DFT results

Mn2CoZn [P4mm], at 2.5 GPa by HSE12s (remark: doubtful) -> volume 16 Å³ per atom
RbNa2CuO2 [I4/mmm] by r2SCAN -> volume 17 Å³ per atom